{"formula": "SnGeSc4S8", "sg": "R3m, No. 160", "xc": "DFT (PBEsol)", "theoretical smallest direct gap [eV]": 0.947}
{"formula": "MnFe2PdCo2", "sg": "P4mm", "xc": "r²SCAN+rVV10", "remark": "doubtful: it relaxed to a cell whose proportions differ from the given one's by over 8%", "density of states within about 0.2 eV of the Fermi level [states/eV per atom]": 0.480, "spin polarisation near the Fermi level [%]": -41.31, "largest spin moment on one atom [μB]": 3.852, "orbital moment of the most magnetic element [μB]": 0.011}
{"formula": "Sc3Ru2Ga", "sg": "P4/mmm", "xc": "hybrid DFT (HSE06)", "bulk modulus [GPa]": 124}
{"formula": "YCoRuGe2", "sg": "I-4m2, No. 119", "xc": "OFR2", "formation energy [eV per atom]": -0.63}
{"formula": "AuAg2Sn3", "sg": "P63/mmc", "xc": "DFT-LDA", "theoretical band gap [eV]": 0.00}
{"formula": "Zn2LaBiO6", "sg": "R-3", "case": "+1.8% shear strain between [11-20] and [1-100]", "xc": "hybrid DFT (HSE06)", "theoretical smallest direct gap [eV]": 3.443, "energy relative to the unstrained cell [meV/atom]": 0.870, "shear stress [GPa]": 1.085}
{"formula": "V5Te4", "sg": "I4/m, No. 87", "case": "+1.5% shear deformation between [001] and [110]", "xc": "DFT (r2SCAN)", "remark": "doubtful: the cells may be in different spin or electronic states, so their differences needn't come from the stated change", "density of states within about 0.2 eV of the Fermi level [states/eV per atom]": 0.413, "spin polarisation near the Fermi level [%]": -17.97, "largest spin moment on one atom [μB]": 1.674}
{"formula": "Be4FePb", "sg": "F-43m, No. 216", "xc": "DFT (PBEsol)", "bulk modulus [GPa]": 131}
{"formula": "Co2Ga2Se5", "sg": "P-3m1, No. 164", "xc": "rVV10", "elastic constant C44 [GPa]": 12.35, "Poisson's ratio (Hill average)": 0.294}
{"formula": "Ta7Ru", "sg": "Im-3m", "xc": "hybrid DFT (HSE06)", "bulk modulus [GPa]": 216}
{"formula": "Li2InBS4", "sg": "Aem2", "xc": "DFT (r2SCAN)", "volume [Å³ per atom]": 18.9}
{"formula": "TaV2Si6", "sg": "C222, No. 21", "xc": "DFT (PBEsol)", "formation energy [eV per atom]": -0.57}
{"formula": "CaCu2O3", "sg": "Pmmn, No. 59", "case": "(001) plane strained biaxially by +0.5%", "xc": "MACE-MPA-0 (machine-learned potential)", "energy relative to the unstrained cell [meV/atom]": 0.342, "mean in-plane stress, positive in tension [GPa]": 0.855}
{"formula": "Cs2Rb2KCuBi2", "sg": "R-3m, No. 166", "xc": "DFT (r2SCAN)", "volume [Å³ per atom]": 43.1}
{"formula": "BiGe6As", "sg": "R3m, No. 160", "xc": "DFT (PBEsol)", "density [g/cm³]": 7.188, "mean distance to the nearest neighbour [Å]": 2.714, "lattice constant a [Å]": 7.674, "lattice constant c [Å]": 9.779, "mean distance from the Ge site to its 6 nearest neighbours [Å]": 2.801}
{"formula": "Li4HF3", "sg": "Pm-3m, No. 221", "case": "uniaxial strain ε = +0.75% along [111]", "xc": "hybrid DFT (HSE06)", "lattice constant a [Å]": 4.020, "density [g/cm³]": 2.192, "mean distance to the nearest neighbour [Å]": 2.010, "shortest distance from Li to its first shell of neighbours [Å]": 2.010, "longest distance from Li to its first shell of neighbours [Å]": 2.010, "mean transverse strain [%]": -0.088}
{"formula": "NiVSb2", "sg": "P6_3/mmc, No. 194", "xc": "DFT (PBEsol)", "elastic constant C33 [GPa]": 208.3, "elastic constant C44 [GPa]": 95.27, "Poisson's ratio (Hill average)": 0.296, "longitudinal speed of sound in a polycrystal [km/s]": 5.013, "transverse speed of sound in a polycrystal [km/s]": 2.700, "elastic Debye temperature [K]": 343.0}
{"formula": "Nb4O5", "sg": "P42/nmc", "case": "-1.2% biaxial strain in the (100) plane", "xc": "DFT (PBEsol)", "density of states within about 0.4 eV of the Fermi level [states/eV per atom]": 0.291, "energy relative to the unstrained cell [meV/atom]": 4.589, "mean in-plane stress, positive in tension [GPa]": -5.156}
{"formula": "Rb2H4AsPO8", "sg": "C2, No. 5", "xc": "MACE-MPA-0 (machine-learned potential)", "shear modulus (Hill average) [GPa]": 11.12, "Young's modulus (Hill average) [GPa]": 28.32, "Poisson's ratio (Hill average)": 0.273, "longitudinal speed of sound in a polycrystal [km/s]": 3.508, "transverse speed of sound in a polycrystal [km/s]": 1.960, "elastic Debye temperature [K]": 265.4}
{"formula": "ScFeC2", "sg": "Amm2, No. 38", "case": "+1.6% biaxial strain in (001), no Poisson relaxation", "xc": "DFT (PBEsol)", "net magnetic moment [μB per atom]": 0.24}
{"formula": "Ag2ZnGeSe3Te", "sg": "Cm, No. 8", "xc": "HSEsol", "theoretical band gap [eV]": 0.44}
{"formula": "ZnAl2O4", "sg": "Cmcm", "xc": "rigid-ion Morse (force field)", "lowest optical phonon at the zone centre (negative if imaginary) [cm⁻¹]": 91.81}
{"formula": "BaVO3", "sg": "P21/m", "case": "on the lattice of SrVO3", "xc": "B1WC", "net magnetic moment [μB per atom]": 0.20}
{"formula": "Y2TaNbO8", "sg": "P2, No. 3", "case": "constrained to the In2TaNbO8 lattice", "xc": "DFT (r2SCAN)", "onset of strong absorption (10 per μm) [eV]": 4.746, "reflectance at 589 nm [%]": 14.14, "refractive index at 589 nm": 2.206, "extinction coefficient at 589 nm": 0.000, "refractive index at 193 nm": 2.551, "extinction coefficient at 193 nm": 1.094}
{"formula": "Sr2PtPd3Ga4", "sg": "P-4m2, No. 115", "xc": "PET-OMat-S (machine-learned potential)", "formation energy [eV per atom]": -0.75}
{"formula": "NiAl2S4", "sg": "C2/m, No. 12", "case": "constrained to the NiCr2S4 lattice", "xc": "DFT-LDA", "density of states within about 0.2 eV of the Fermi level [states/eV per atom]": 0.418}
{"formula": "Cu2InSn", "sg": "Pmmn", "case": "started as Pmmn", "xc": "MS1", "density of states within about 0.2 eV of the Fermi level [states/eV per atom]": 0.332}
{"formula": "Ga4PAs3", "sg": "Amm2", "xc": "rSCAN", "hole mass (harmonic mean over directions) [m_e]": 0.143}
{"formula": "Nb3VCr2Co2", "sg": "Cmmm", "xc": "DFT (PBEsol)", "volume [Å³ per atom]": 13.4}
{"formula": "AgGaCl3Br", "sg": "P1, No. 1", "xc": "DFT (r2SCAN)", "remark": "without LO-TO splitting", "highest zone-center phonon frequency [cm⁻¹]": 361}
{"formula": "C10H8I2N2Pd", "sg": "C2/c", "xc": "hybrid DFT (HSE06)", "theoretical band gap [eV]": 2.58}
{"formula": "hexagonal gadolinia", "case": "(11-20) plane strained biaxially by +1.6%", "xc": "hybrid DFT (HSE06)", "net magnetic moment [μB per atom]": 2.80}